DFT results

According to HSE06 on r2SCAN geometries, a Ga atom (bonded to 4 O; 2.71 Å from the defect) at interstitial H (charge -1; as H on metal; nearest metals Zn at 1.6 Å, Zn at 1.7 Å, Ga at 2.7 Å, In at 2.9 Å and In at 3.3 Å) in amorphous InGaZnO4 (cooled at 3 K/ps) (remark: such values missed their lab check; a learned potential made the glass; usually not the lowest form at this charge) has a ⁷¹Ga quadrupolar coupling constant C_Q of 20.2 MHz.